Simulation summary

trigonal BaCaAg2P2 (P-3m1), conduction electrons; r2SCAN+SOC (remark: The undoped crystal's own electrons and holes change the coefficient by 10 μV/K or more up to 10¹⁸ per cm³ at 300 K, up to 10¹⁹ at 600 K and up to 10²⁰ at 900 K, and the second set's often at heavier doping and lower temperature too. Those values, of which some even have their sign reversed, hang on the gap, and on giving electrons and holes the same relaxation time. r2SCAN usually makes a gap too narrow. HSE06 gives these bands a gap of 0.56 eV); peak thermoelectric power factor per relaxation time at 300 K: 15 ×10¹⁰ W/(m K² s); peak thermoelectric power factor per relaxation time at 600 K: 41 ×10¹⁰ W/(m K² s); peak thermoelectric power factor per relaxation time at 900 K: 65 ×10¹⁰ W/(m K² s)
cubic Ti2Ni (Fd-3m); r2SCAN (remark: In frozen waves, with the same functional and other k-points, the mode nearest to the one at 128 cm⁻¹ lies at 140, so that frequency is doubtful); B0: 147 GPa
ZnInGaTe4 (I-4), at 300 K; r2SCAN+rVV10; κph: 4.3 W/m·K; lattice thermal conductivity without isotope scattering: 4.4 W/m·K; lattice thermal conductivity at a grain size of 100 nm: 2.5 W/m·K; phonon thermal diffusivity: 3.4 mm²/s; CV/V: 1.27 MJ/(m³ K); heat-capacity-weighted anharmonic linewidth (% of frequency): 0.95
CrVO4-type indium orthovanadate, at 300 K; r2SCAN; wavenumber below which vibrational modes carry 50% of the heat current: 55 cm⁻¹; wavenumber below which vibrational modes carry 90% of the heat current: 162 cm⁻¹